Relaxed structures from a DFT study of N on O's site near the interface of amorphous HfO2 on amorphous InGaZn4O7

They can include metastable forms and reference structures, such as a clean host or a free molecule. Learned potentials proposed many of the starting structures, and made any amorphous part.

A periodic cell (Ga11Hf40In11NO156Zn44, charge +1), relaxed in r2SCAN:
263
Lattice="11 0 0 0 11 0 0 0 26.5684" pbc="T T T"
O 4.324 8.706 0.171
O 10.973 7.101 0.418
O 2.999 6.497 0.67
O 9.72 9.487 0.785
In 1.486 2.454 0.939
O 6.775 8.971 0.865
Zn 7.378 7.121 1.089
Zn 0.131 10.784 1.105
O 6.207 5.582 1.337
O 1.868 9.987 1.429
Zn 5.918 1.817 1.461
O 1.273 4.435 1.545
Zn 2.86 8.374 1.518
O 5.189 10.998 1.549
In 7.992 10.503 1.574
Zn 4.454 6.028 1.988
O 10.864 1.543 2.087
Zn 10.199 7.878 2.098
Zn 3.34 0.045 2.182
O 7.816 1.426 2.338
O 2.648 1.835 2.55
Zn 5.559 9.123 2.487
O 5.41 3.274 2.591
O 8.922 4.121 2.68
Zn 6.949 4.381 2.704
O 8.466 7.256 2.744
Ga 9.304 2.356 2.817
O 4.252 7.807 2.893
Zn 1.486 5.173 3.279
O 3.466 5.423 3.618
O 0.13 6.536 3.6
O 7.063 9.934 3.553
Zn 0.997 1.847 3.781
In 3.763 3.222 3.774
O 10.276 9.2 3.855
O 4.006 10.567 4.021
In 9.07 5.718 4.114
Zn 5.812 0.221 4.37
Zn 8.248 8.697 4.438
O 1.748 3.53 4.481
O 9.973 1.887 4.551
O 7.124 4.88 4.63
Ga 3.628 7.041 4.628
O 2.201 8.359 4.555
Ga 0.406 7.982 4.732
Zn 10.159 10.942 4.725
O 5.064 2.049 5.029
O 1.28 0.288 5.113
Ga 2.753 10.027 5.181
Zn 6.399 3.356 5.471
O 8.306 7.202 5.647
O 5.073 7.375 5.717
O 10.083 4.974 5.856
Zn 1.074 4.693 5.957
Zn 9.579 3.085 6.13
Zn 6.553 6.141 6.095
O 8.91 10.379 6.096
O 2.411 6.105 6.255
O 6.034 10.838 6.37
O 0.106 7.945 6.543
Ga 1.194 1.352 6.661
O 7.789 2.421 6.738
Zn 5.395 8.983 6.734
Zn 4.695 1.293 6.762
Ga 7.713 0.499 6.932
O 0.476 3 6.942
O 5.364 4.491 6.863
O 3.313 9.479 6.887
In 9.489 6.582 7.319
O 2.871 1.122 7.4
Zn 10.224 9.565 7.368
Zn 3.738 5.302 7.475
Zn 2.009 7.672 7.532
O 0.101 0.306 7.712
O 7.643 5.529 7.947
O 6.371 8.34 8.34
In 6.598 3.647 8.405
O 5.248 2.01 8.495
Ga 2.678 10.453 8.467
O 7.723 0.269 8.745
Zn 0.652 3.885 8.737
O 10.698 5.572 8.738
O 9.426 8.381 8.742
O 3.505 6.896 8.832
O 1.464 9.085 8.825
O 2.619 4.14 8.868
Zn 3.333 2.352 9.201
Zn 4.651 8.352 9.43
Ga 0.245 0.919 9.452
Zn 5.755 0.539 9.62
In 6.752 6.449 9.592
O 4.209 10.242 9.59
O 2.051 0.766 9.832
O 10.676 2.592 9.813
In 7.73 9.339 9.783
O 5.352 4.888 10.006
In 10.968 8.926 10.316
Zn 8.272 1.357 10.418
O 7.381 3.123 10.397
In 3.292 5.504 10.426
O 10.117 10.858 10.386
Ga 10.283 5.914 10.473
O 6.056 7.977 10.843
O 8.43 6.115 10.88
O 4.092 2.079 11.031
O 0.548 7.098 11.096
O 6.91 10.971 11.086
Zn 5.585 3.35 11.341
O 8.93 8.846 11.493
In 3.333 10.966 11.521
Zn 8.411 4.27 11.649
O 10.411 4.55 11.732
Zn 10.769 2.629 11.768
O 1.59 9.774 11.927
O 2.285 4.574 12.049
O 3.712 6.857 12.099
Zn 2.074 7.938 12.214
Zn 9.399 10.616 12.227
O 9.083 1.596 12.282
Zn 2.759 2.658 12.379
Ga 5.178 7.915 12.538
Zn 8.279 7.378 12.558
O 4.692 9.691 12.587
O 1.033 1.82 12.942
Zn 6.361 10.744 12.921
O 5.147 3.983 13.143
Zn 0.578 5.435 13.067
O 6.519 7.002 13.434
O 3.711 0.901 13.453
Zn 3.51 5.131 13.544
O 8.167 4.093 13.576
Zn 1.04 10.835 13.656
O 6.54 1.576 13.769
Ga 8.26 2.259 13.848
O 1.391 7.094 13.811
O 9.524 6.658 13.894
O 10.187 9.956 13.854
Zn 6.454 5.055 14.013
Zn 10.742 8.113 14.301
O 7.111 9.566 14.283
O 2.966 3.189 14.4
O 10.928 4.258 14.63
Zn 4.072 10.22 14.603
Hf 4.811 2.193 14.659
O 4.477 8.193 14.79
O 2.181 9.671 14.89
Hf 1.137 2.681 14.951
O 9.269 1.504 15.182
Hf 9.262 5.233 15.334
Hf 8.693 10.336 15.331
O 3.15 5.723 15.366
O 0.952 0.831 15.519
Hf 2.567 7.662 15.492
O 7.243 5.875 15.633
Hf 6.45 7.818 15.559
O 4.754 0.669 16.028
O 5.156 3.731 16.007
O 8.415 8.349 16.119
O 0.607 7.962 16.155
O 8.194 3.745 16.264
O 7.518 0.435 16.58
O 10.195 10.018 16.565
O 1.832 3.247 16.797
Hf 1.258 10.262 16.775
Hf 3.406 4.54 17.002
O 5.833 9.088 17.034
O 9.799 6.021 17.118
O 5.374 6.552 17.07
Hf 8.706 2.043 17.248
O 2.83 8.744 17.288
Hf 6.599 4.697 17.408
Hf 10.021 8.045 17.408
Hf 5.83 0.04 17.67
O 1.912 0.654 18.019
O 10.279 3.489 18.032
O 2.889 6.113 18.142
Hf 4.43 7.891 18.271
O 10.111 1.024 18.364
O 7.242 2.84 18.374
Hf 0.914 2.251 18.518
O 4.854 4.228 18.475
O 0.241 9.46 18.565
O 7.716 5.748 18.795
O 8.735 8.638 18.943
O 4.753 9.858 19.01
O 7.501 0.278 19.07
Hf 9.601 5.063 19.149
O 5.083 1.483 19.235
O 2.301 3.707 19.248
O 0.351 6.869 19.261
Hf 9.338 10.547 19.586
O 5.729 7.391 19.835
Hf 1.878 5.646 19.955
Hf 1.278 8.768 20.049
Hf 4.175 3.209 20.088
O 3.012 7.591 20.227
Hf 7.224 1.966 20.399
O 8.716 3.546 20.367
Hf 7.705 7.654 20.354
O 0.666 1.824 20.534
O 2.468 10.316 20.529
Hf 4.403 10.989 20.576
O 0.028 4.582 20.675
O 9.121 6.411 20.936
O 9.032 0.993 20.992
O 5.896 3.449 21.085
O 3.532 5.053 21.138
N 10.983 10.066 21.222
O 3.36 1.657 21.276
O 8.29 9.512 21.334
O 6.172 0.515 21.5
Hf 10.088 2.658 21.53
Hf 4.693 7.39 21.619
O 0.086 8.626 21.782
Hf 1.658 0.624 21.939
O 4.729 9.428 21.891
O 1.302 6.305 22.077
O 6.7 7.918 22.196
Hf 10.294 5.741 22.425
O 7.768 2.561 22.662
O 5.566 5.874 22.689
Hf 6.543 9.987 22.774
Hf 9.692 10.169 22.896
O 10.851 1.17 22.987
Hf 6.522 4.114 22.957
O 1.716 3.564 23.093
Hf 3.075 4.885 23.146
O 2.002 9.877 23.121
O 10.216 3.889 23.152
O 3.451 7.298 23.274
O 8.194 5.546 23.38
Hf 1.477 7.939 23.425
O 8.105 0.081 23.58
O 4.582 3.554 23.663
O 2.269 1.192 23.901
O 8.603 8.567 23.906
O 10.789 6.905 24.138
Hf 7.06 7.097 24.154
O 5.621 0.659 24.322
Hf 0.54 2.569 24.519
O 5.869 8.884 24.52
O 10.857 9.662 24.553
Hf 7.661 1.641 24.737
Hf 4.021 1.993 24.911
Zn 9.086 4.242 24.915
O 2.406 5.778 24.866
O 7.14 3.696 24.973
O 9.492 2.179 25.11
Hf 1.867 10.521 25.112
O 5.54 6.189 25.298
O 2.094 8.459 25.294
Hf 3.862 7.28 25.461
Hf 9.828 8.152 25.559
O 2.346 3.03 25.724
O 10.926 4.265 25.65
O 3.622 0.154 25.874
O 8.237 6.942 25.878
O 0.742 0.928 26.09
Hf 5.516 10.252 26.088
O 7.26 0.436 26.349
Zn 5.871 4.478 26.3
O 5.133 2.668 26.41
Hf 1.165 5.587 26.493

A periodic cell (Ga11Hf40In11NO156Zn44, charge +4, net moment 1 μB), relaxed in r2SCAN:
263
Lattice="11 0 0 0 11 0 0 0 26.5684" pbc="T T T"
O 4.329 8.734 0.024
O 3.265 6.435 0.474
O 0.39 7.006 0.517
O 6.764 8.858 0.831
In 1.694 2.359 0.925
Zn 7.48 7.08 1.133
O 9.71 9.204 1.148
O 1.995 10.001 1.074
O 6.282 5.544 1.191
Zn 0.125 10.572 1.196
Zn 6.08 1.791 1.371
Zn 2.963 8.312 1.391
O 1.346 4.3 1.591
In 7.978 10.379 1.588
O 5.353 10.956 1.598
Zn 4.538 5.909 1.945
O 10.958 1.393 1.966
Zn 3.458 10.965 2.119
O 7.887 1.327 2.283
Zn 10.291 7.655 2.279
O 5.368 3.258 2.364
Zn 5.616 8.971 2.536
O 2.718 1.697 2.577
O 8.959 3.992 2.625
Zn 6.979 4.282 2.597
Ga 9.397 2.232 2.739
O 8.497 7.072 2.79
O 4.235 7.709 2.804
Zn 1.511 5.035 3.336
O 3.515 5.319 3.55
O 7.103 9.788 3.567
In 3.839 3.137 3.732
O 0.16 6.389 3.666
Zn 1.056 1.724 3.769
O 10.321 9.043 3.978
O 4.029 10.411 3.967
In 9.072 5.539 4.142
Zn 5.831 0.097 4.34
O 10.05 1.76 4.476
O 1.821 3.398 4.491
O 7.094 4.753 4.531
O 2.216 8.249 4.523
Zn 8.299 8.576 4.493
Ga 3.623 6.924 4.588
Ga 0.452 7.822 4.828
Zn 10.196 10.819 4.756
O 5.12 1.94 4.951
O 1.314 0.173 5.114
Ga 2.779 9.91 5.163
Zn 6.465 3.228 5.449
O 5.095 7.286 5.627
O 8.316 7.047 5.667
O 10.097 4.821 5.868
Zn 1.098 4.537 5.967
Zn 6.548 6.022 6.029
Zn 9.611 2.922 6.106
O 8.92 10.263 6.112
O 2.419 5.989 6.176
O 6.027 10.739 6.347
O 0.131 7.797 6.625
Ga 1.211 1.218 6.675
Zn 4.697 1.214 6.713
O 7.813 2.289 6.703
Zn 5.403 8.873 6.677
O 5.39 4.381 6.799
Ga 7.706 0.376 6.932
O 0.472 2.858 6.949
O 3.301 9.36 6.883
In 9.492 6.434 7.338
O 2.892 1.006 7.403
Zn 3.746 5.173 7.386
Zn 10.216 9.439 7.395
Zn 2.013 7.559 7.541
O 0.117 0.175 7.738
O 7.657 5.385 7.932
O 6.372 8.23 8.289
In 6.598 3.536 8.374
O 5.24 1.915 8.466
Ga 2.659 10.335 8.472
Zn 0.63 3.77 8.743
O 3.507 6.78 8.736
O 7.698 0.167 8.753
O 2.606 4.028 8.779
O 10.687 5.462 8.786
O 9.406 8.273 8.78
O 1.478 8.953 8.885
Zn 3.306 2.24 9.173
Zn 4.629 8.253 9.315
Ga 0.225 0.81 9.48
In 6.728 6.349 9.516
Zn 5.732 0.429 9.576
O 4.197 10.127 9.602
O 2.035 0.641 9.834
In 7.713 9.25 9.788
O 10.738 2.496 9.893
O 5.318 4.809 9.952
In 3.237 5.395 10.315
In 10.932 8.83 10.33
Zn 8.221 1.25 10.446
O 7.353 3.024 10.378
O 10.094 10.764 10.434
Ga 10.23 5.816 10.507
O 6.059 7.908 10.77
O 8.363 6.041 10.879
O 4.009 2.005 11.025
O 6.831 10.873 11.098
O 0.473 7.008 11.178
Zn 5.539 3.243 11.261
In 3.313 10.886 11.51
Zn 8.346 4.187 11.634
O 8.868 8.796 11.553
Zn 10.753 2.561 11.845
O 10.352 4.475 11.795
O 2.218 4.481 11.974
O 3.617 6.838 11.953
O 1.535 9.726 11.972
O 9.059 1.524 12.284
Zn 1.992 7.879 12.28
Ga 5.108 7.871 12.35
Zn 9.326 10.537 12.291
Zn 2.714 2.593 12.442
Zn 8.129 7.302 12.519
O 4.557 9.578 12.704
Zn 6.239 10.681 12.926
O 5.097 3.921 13.035
Zn 0.556 5.471 13.046
O 0.954 1.756 13.179
Zn 3.546 5.161 13.275
O 3.659 0.886 13.443
O 6.304 7.047 13.478
O 8.098 4.05 13.566
Zn 0.947 10.762 13.573
O 6.487 1.521 13.715
Ga 8.2 2.21 13.812
O 9.41 6.683 13.84
O 1.226 7.183 13.923
Zn 6.342 4.986 14.036
O 10.065 10.025 14.048
Zn 10.543 8.142 14.369
O 6.982 9.602 14.372
O 2.949 3.198 14.518
Hf 4.793 2.193 14.602
O 10.971 4.334 14.678
Zn 3.848 10.277 14.764
O 3.223 5.863 14.974
Hf 1.082 2.743 15.067
O 1.895 9.967 15.096
O 9.198 1.493 15.174
Hf 9.202 5.259 15.25
O 4.211 8.395 15.367
O 7.215 5.914 15.534
Hf 6.406 7.859 15.545
Hf 8.514 10.361 15.459
Hf 2.34 7.632 15.672
O 5.275 3.842 15.819
O 4.608 0.79 16.059
O 8.165 3.793 16.224
O 8.304 8.356 16.192
O 0.636 1.287 16.324
O 0.323 8.211 16.264
O 7.34 0.629 16.542
Hf 3.466 4.694 16.598
O 1.946 3.404 16.862
Hf 0.898 10.348 16.896
O 9.578 6.05 17.045
O 5.491 6.615 17.032
O 5.857 9.254 17.123
O 9.763 10.145 17.056
Hf 8.69 2.13 17.178
Hf 6.588 4.783 17.32
O 2.832 6.473 17.326
O 2.475 8.974 17.5
Hf 9.846 7.992 17.639
Hf 5.694 0.169 17.67
O 10.303 3.536 17.981
Hf 4.387 8.029 17.99
O 7.222 2.937 18.342
O 4.735 4.41 18.262
Hf 0.934 2.276 18.394
O 1.765 0.381 18.451
O 10.048 1.202 18.459
O 7.634 5.805 18.842
O 0.088 9.407 18.904
O 7.351 0.302 19.03
O 0.094 6.555 18.984
O 4.274 10.053 18.986
Hf 9.58 5.066 19.084
O 5.024 1.648 19.213
O 8.565 8.633 19.241
O 2.171 3.972 19.333
Hf 9.201 10.667 19.388
O 5.664 7.711 19.605
Hf 1.967 9.341 19.551
O 3.124 7.499 19.695
Hf 4.139 3.497 19.961
Hf 1.592 5.781 20.08
Hf 7.124 2.121 20.345
Hf 7.484 7.299 20.344
O 8.613 3.619 20.389
O 0.706 1.974 20.505
Hf 4.337 0.224 20.595
O 10.936 4.59 20.698
O 8.915 1.055 20.871
O 9.14 6.335 20.912
O 5.856 3.672 20.998
O 2.409 10.644 21.029
O 3.55 5.252 21.141
O 1.378 8.231 21.182
O 3.418 2.02 21.251
Hf 4.496 7.357 21.264
Hf 10.055 2.677 21.386
O 6.087 0.643 21.465
O 10.137 8.601 21.623
O 4.738 9.391 21.72
N 9.816 9.695 21.735
O 6.148 6.263 21.813
Hf 1.782 1.156 22.147
O 1.282 5.945 22.246
O 7.396 8.514 22.242
Hf 10.192 5.748 22.463
O 7.448 2.68 22.71
Hf 6.322 10.203 22.844
O 10.852 1.375 22.937
Hf 6.536 4.434 22.871
O 10.089 3.874 23.095
Hf 2.9 4.841 23.085
O 3.574 7.17 23.067
Hf 1.543 8.001 23.133
O 1.8 3.178 23.297
O 8.031 0.148 23.442
O 8.3 5.846 23.404
O 0.866 10.053 23.358
O 4.669 3.846 23.644
O 2.888 0.763 23.813
O 10.87 7.196 24.02
Hf 9.913 10.781 24.037
Hf 7.404 7.538 24.147
O 5.608 0.614 24.305
O 5.853 8.911 24.486
O 8.877 8.962 24.516
Hf 0.121 2.77 24.567
Hf 7.41 1.756 24.695
O 2.474 5.848 24.751
O 5.813 6.237 24.837
O 2.493 8.661 24.832
Hf 4.006 2.17 24.943
O 7.498 3.877 24.946
O 9.461 1.612 25.023
Hf 4.065 7.307 25.217
Zn 8.996 5.004 25.302
Hf 2.027 10.567 25.302
O 10.846 4.447 25.642
O 10.983 10.021 25.697
O 1.037 1.385 25.757
Hf 10.167 8.106 25.857
O 2.772 3.419 25.979
O 8.534 6.834 25.954
O 5.67 2.564 26.059
Zn 6.069 4.56 26.113
Hf 5.528 10.317 26.143
O 3.713 0.483 26.16
O 7.332 0.326 26.279
Hf 1.524 5.413 26.534

A periodic cell (Ga11Hf40In11NO156Zn44, charge +3), relaxed in r2SCAN:
263
Lattice="11 0 0 0 11 0 0 0 26.5684" pbc="T T T"
O 4.399 8.723 0.036
O 3.119 6.552 0.525
O 0.15 7.16 0.527
O 6.775 9.018 0.912
In 1.57 2.543 0.958
O 9.733 9.482 1.009
O 1.937 10.062 1.031
Zn 0.084 10.871 0.99
Zn 7.406 7.18 1.103
O 6.219 5.634 1.254
Zn 2.935 8.429 1.359
Zn 5.948 1.904 1.499
O 1.41 4.526 1.499
O 5.274 0.054 1.587
In 8 10.534 1.643
Zn 4.449 6.004 1.934
Zn 3.372 0.074 2.078
O 10.884 1.598 2.062
Zn 10.21 7.903 2.221
O 7.803 1.474 2.342
O 2.668 1.826 2.552
O 5.351 3.37 2.574
Zn 5.588 9.132 2.55
O 8.909 4.144 2.665
Zn 6.933 4.433 2.665
Ga 9.311 2.383 2.806
O 8.446 7.253 2.779
O 4.228 7.836 2.793
Zn 1.459 5.194 3.286
O 3.447 5.463 3.589
O 7.063 9.947 3.611
O 0.098 6.516 3.651
Zn 0.987 1.828 3.779
In 3.737 3.251 3.793
O 3.962 10.523 3.946
O 10.28 9.163 3.962
In 9.034 5.706 4.137
Zn 5.753 0.218 4.371
O 9.951 1.862 4.538
O 1.712 3.535 4.452
Ga 3.653 7.098 4.52
Zn 8.236 8.697 4.513
O 7.08 4.86 4.611
O 2.187 8.335 4.559
Zn 10.134 10.929 4.745
Ga 0.406 7.928 4.813
O 5.015 2.031 5.022
O 1.269 0.282 5.117
Ga 2.736 10.018 5.166
Zn 6.37 3.33 5.453
O 8.265 7.169 5.686
O 5.059 7.381 5.652
O 10.026 4.92 5.871
Zn 1.01 4.63 5.974
Zn 9.527 3.034 6.127
Zn 6.505 6.111 6.08
O 8.876 10.353 6.117
O 2.309 6.024 6.33
O 5.981 10.822 6.374
O 0.064 7.885 6.607
Ga 1.153 1.296 6.693
O 7.737 2.375 6.741
Zn 5.357 8.962 6.721
Zn 4.636 1.276 6.765
Ga 7.66 0.46 6.94
O 5.326 4.454 6.856
O 3.299 9.483 6.873
O 0.411 2.934 6.96
In 9.45 6.506 7.34
O 2.826 1.094 7.443
Zn 10.155 9.506 7.382
Zn 3.673 5.212 7.461
Zn 1.931 7.54 7.596
O 0.104 0.207 7.753
O 7.614 5.444 7.944
O 6.335 8.28 8.318
In 6.553 3.575 8.394
O 5.198 1.953 8.518
Ga 2.636 10.38 8.467
O 7.685 0.203 8.758
Zn 0.609 3.813 8.76
O 10.658 5.507 8.775
O 9.383 8.319 8.778
O 2.576 4.058 8.89
O 3.482 6.803 8.851
O 1.477 8.973 8.88
Zn 3.275 2.268 9.226
Zn 4.602 8.284 9.368
Ga 0.215 0.832 9.495
In 6.696 6.372 9.548
Zn 5.724 0.449 9.582
O 4.181 10.167 9.593
In 7.689 9.27 9.796
O 2.019 0.657 9.868
O 10.71 2.513 9.896
O 5.314 4.815 10.02
In 10.928 8.836 10.317
Zn 8.205 1.266 10.438
O 7.32 3.031 10.391
In 3.253 5.404 10.43
O 10.098 10.766 10.438
Ga 10.221 5.829 10.504
O 6.03 7.903 10.807
O 8.359 6.045 10.88
O 3.992 2.017 11.082
O 6.828 10.882 11.1
O 0.469 7.017 11.173
Zn 5.522 3.261 11.33
O 8.857 8.796 11.548
In 3.317 10.887 11.518
Zn 8.348 4.181 11.607
O 10.344 4.466 11.77
Zn 10.729 2.546 11.853
O 1.553 9.694 11.948
O 2.202 4.508 12.073
O 3.644 6.766 12.119
Zn 2.031 7.859 12.235
O 9.031 1.509 12.274
Zn 9.343 10.537 12.281
Zn 2.671 2.584 12.436
Ga 5.121 7.838 12.427
Zn 8.156 7.297 12.522
O 4.591 9.573 12.632
Zn 6.251 10.653 12.929
Zn 0.564 5.426 13.031
O 5.071 3.924 13.123
O 0.927 1.694 13.159
O 3.637 0.804 13.497
O 8.094 4.008 13.536
O 6.373 6.989 13.479
Zn 3.454 5.083 13.553
Zn 0.982 10.715 13.561
O 6.44 1.499 13.734
Ga 8.158 2.168 13.806
O 9.454 6.615 13.812
O 1.306 7.143 13.889
Zn 6.37 4.987 13.988
O 10.109 9.94 13.994
Zn 10.598 8.068 14.314
O 2.917 3.13 14.396
O 6.944 9.521 14.374
O 10.97 4.253 14.639
Hf 4.751 2.139 14.665
Zn 3.936 10.21 14.714
O 9.153 1.368 15.118
Hf 1.093 2.683 15.06
O 4.261 8.273 15.067
O 1.959 9.854 15.062
Hf 9.207 5.17 15.207
O 3.05 5.744 15.352
Hf 8.531 10.238 15.404
O 7.199 5.807 15.57
Hf 2.405 7.653 15.595
Hf 6.369 7.758 15.584
O 5.162 3.722 15.947
O 4.684 0.665 16.09
O 0.602 1.168 16.242
O 8.214 3.66 16.18
O 0.418 8.1 16.203
O 8.297 8.243 16.168
O 7.419 0.43 16.608
O 2.039 3.182 16.835
Hf 0.903 10.263 16.826
O 9.852 10.004 16.899
Hf 3.467 4.592 16.986
O 9.7 5.938 16.959
O 5.34 6.461 17.01
Hf 8.789 1.978 17.139
O 5.776 9.047 17.166
Hf 6.641 4.604 17.308
O 2.614 8.741 17.48
Hf 9.929 7.878 17.557
Hf 5.762 0.015 17.713
O 10.402 3.398 17.872
O 2.865 6.176 18.085
Hf 4.422 7.8 18.234
O 7.282 2.741 18.262
O 1.853 0.264 18.355
Hf 0.971 2.149 18.422
O 4.922 4.259 18.42
O 10.112 1.022 18.451
O 7.74 5.693 18.708
O 0.177 9.316 18.742
Hf 9.69 4.939 19.027
O 0.125 6.484 18.96
O 7.445 0.106 19.115
O 8.655 8.503 19.129
O 4.393 9.898 19.09
O 5.123 1.502 19.219
O 2.304 3.77 19.234
Hf 2.042 9.354 19.485
Hf 9.352 10.501 19.507
O 5.7 7.309 19.722
Hf 1.787 5.703 19.916
Hf 4.238 3.381 20.079
O 3.202 7.689 20.114
O 8.807 3.39 20.171
Hf 7.633 7.249 20.238
Hf 7.293 1.964 20.29
O 0.685 1.886 20.525
Hf 4.461 0.17 20.656
O 0.043 4.561 20.659
O 9.007 6.044 20.91
O 2.493 10.636 20.916
O 9.054 0.89 20.954
O 6.028 3.527 21.008
O 3.591 5.08 21.1
O 1.063 8.348 21.085
O 3.545 1.895 21.335
O 10.097 9.533 21.389
O 6.231 0.642 21.525
Hf 10.056 2.684 21.539
Hf 4.804 7.618 21.551
N 10.787 8.279 21.674
O 7.082 8.454 21.911
O 4.729 9.579 21.999
Hf 1.788 1.089 22.092
O 1.393 6.077 22.145
O 6.147 6.199 22.308
Hf 10.317 5.837 22.386
O 7.928 2.713 22.583
Hf 6.621 4.255 22.861
Hf 6.517 10.249 22.928
O 1.808 3.26 22.988
Hf 2.957 4.836 23.039
O 10.891 1.302 23.051
O 10.349 3.971 23.139
O 3.579 7.207 23.086
O 1.254 10.102 23.142
Hf 1.548 7.997 23.162
Hf 10.092 10.28 23.312
O 8.269 0.14 23.539
O 8.436 5.685 23.473
O 4.689 3.736 23.59
O 2.573 1.057 23.975
O 8.897 8.649 23.955
Hf 7.296 7.29 24.056
O 0.051 7.039 24.244
O 5.726 0.714 24.29
O 6.003 8.951 24.489
Hf 0.529 2.676 24.609
Hf 7.738 1.696 24.748
O 2.547 5.77 24.79
Hf 4.12 2.143 24.937
O 7.237 3.759 24.86
Zn 9.152 4.364 24.882
O 2.406 8.607 24.924
O 5.718 6.242 25.018
O 9.544 2.256 25.162
O 10.864 9.895 25.187
Hf 3.998 7.282 25.289
Hf 1.972 10.57 25.262
O 2.441 3.144 25.679
O 10.976 4.362 25.654
Hf 9.98 8.142 25.706
O 8.285 7.061 25.894
O 3.773 0.335 25.993
O 0.835 1.129 26.096
Zn 6.018 4.598 26.176
Hf 5.582 10.31 26.155
O 7.375 0.442 26.316
O 5.333 2.745 26.374
Hf 1.297 5.665 26.436
